Simulation summary

Q: What does r2SCAN+rVV10 with HSE06 band edges give for the Pd (111)–Ta₂O₅ (110) (B-type pentoxide type) interface?
A: The electron barrier is 2.37 eV.